Calculated properties

harmonic transition-state theory on RPBE//rev-vdW-DF2 predicts that CH3OH(ads) → CH3O(ads) + H(ads) on Mo(110) at a CO precoverage of 7.1 nm⁻² (1.12 nm² of surface per periodic cell) (remark: the barrier may be too high, as the path starts above the reactants' lowest state; any barrier to entering the layer is left out) has a log10 of the reaction probability per collision from the gas (300 °C, if the layer doesn't block it) of -4.3.
TASK gives an O vacancy with added S near the interface of amorphous Al2O3 on amorphous In3GaZn2O8 (0.4 Å into the amorphous Al2O3 from interface 1) (remark: one site in one model; a metastable level in HSE06; the passivant doesn't stay bonded at the defect; its depth differs with its charge; the same calculation in HSE06 missed its lab check) a transition level above valence band of amorphous In3GaZn2O8 (+4/+3) of 1.44 eV.
ωB97X-D3(BJ) gives the Al(CH3)2Cl + TiCl4 → Al(CH3)Cl2 + Ti(CH3)Cl3 ligand-exchange transition state in the gas phase (on the singlet potential energy surface) a Al-C distance (breaking bond) of 2.71 Å, a Al-C Mayer bond order (breaking bond) of 0.18, a Ti-Cl distance (breaking bond) of 3.22 Å, a Ti-Cl Mayer bond order (breaking bond) of 0.12, a Al-Cl distance (forming bond) of 2.11 Å and a Al-Cl Mayer bond order (forming bond) of 1.10.
PBEsol on HSE06 geometries gives a pair made of a titanium-on-hafnium substitution and a boron-on-silicon substitution (TiHf–BSi) in hafnon (hafnium(IV) silicate) (charge 0, spin 1/2, about Cs symmetry, nucleus: O with 1 Si at 1.64 Å, 1 Ti at 2.02 Å and 1 Hf at 2.31 Å, 2.84 Å from the atom with the most spin, mean of 2 alike) (remark: a lower, rearranged state exists) an isotropic ¹⁷O hyperfine coupling a of -2.49 MHz, an axial ¹⁷O hyperfine coupling b (A∥ = a + 2b) of -4.51 MHz, a quadrupole coupling eQVzz/h of ¹⁷O of -2.94 MHz and a net spin on the atom (in its Voronoi cell) of 0.028 electrons.
PBEsol ΔSCF on r²SCAN+rVV10 geometries gives a C atom (in C6H18HfN3; bonded to 3 H and N; one of 6 alike) of the adsorbed product of the step Hf(NMe2)4 → Hf(NMe2)3* + NMe2* on clean hexagonal La2O3(0001) (surface concentration Γ = 0.83 nm⁻²) (remark: not checked against measurements; the product may have lower forms; a little less sure, as it converged slowly) a core-level C 1s binding-energy shift (relative to C bonded to 3 H and N in gaseous Hf(NMe2)4, a mean over 8 such atoms) of -1.31 eV.
ωB97M-V/SMD//B3LYP-D4 predicts that the cleavage of the Si–O bond by aqueous HF2⁻ in the Si(OSiH3)(OH)2-OSiH3 cluster model of SiO2 (microsolvated by 4 extra waters, 1 mol/L etchant, associative route) (remark: this method missed its lab check) has an electronic energy of the product complex relative to the separated reactants of -58.4 kJ/mol.
CCSD(T)//ωB97X-D3(BJ) gives gaseous GaH(NMe2)2 (name: bis(dimethylamido)hydridogallium) a vertical ionization energy of 7.73 eV.
a mean-field microkinetic model on rev-vdW-DF2 (worse than guessing on published processes) predicts that Ni thermal ALD on Ni(111) with NiCl2 as the precursor and NH3 as the co-reactant (doses: 10 Pa for 2 s then 100 Pa for 10 s, with 5 s purges) (remark: this model missed its lab check; growth may be false or begin too cold, as the functionals may put it too far downhill; saturation is unsure, as dense layers rebuild the surface; no growth of Ni; growth may be false, as a reactant would probably just condense) has a net Ni growth per cycle (100 °C) of 0.00 atoms/nm².
rev-vdW-DF2//r²SCAN+rVV10 gives the etch step O3(g) → O (on 1 S) + O2 (near the surface, with no covalent bond to it) (O3 breaking its O-O bond) on single-layer WS2 sheet (simulation cell with a 1.39 nm² cross-section parallel to the surface) (remark: not checked against measurements) an adsorption energy before reaction (negative if bound) of -0.25 eV.
HSE06 on r²SCAN geometries gives an In atom (bonded to 6 O at 2.10 to 2.28 Å) in amorphous In-Zn-O with In:Zn = 1:2 (pristine, quenched model 5) (remark: such values missed their lab check, which had only other elements; a learned potential made the glass; the sign means little, as η is near 1) a quadrupole coupling C_Q of ¹¹⁵In of 118 MHz.
RPBE on r²SCAN geometries gives an added V atom in a-WSi2 (initially placed in the largest voids and relaxed, averaged over sites) (remark: the same calculation in r2SCAN missed its lab check; a learned potential made the glass; single hops understate the barrier to diffusion) a barrier of the easiest single hop of 1.30 eV and a solution energy at the easiest hop's saddle (against bulk V) of 0.69 eV.
HSE06 gives a Si atom (bonded to 3 O at 1.62 to 1.64 Å and 1 Si at 2.46 Å; 1.4 Å from the defect's centre; 3.1 Å into the amorphous SiO2 from the interface) at an O vacancy (charge 0; 1.8 Å into the amorphous SiO2 from the interface) in a stack of SiO2-capped Si0.75Ge0.25(001) pseudomorphically strained to silicon (remark: one small model of the interface; the alloy is an ordered stand-in) an intrinsic-atomic-orbital (IAO) charge of Si (ground state) of 1.45 e.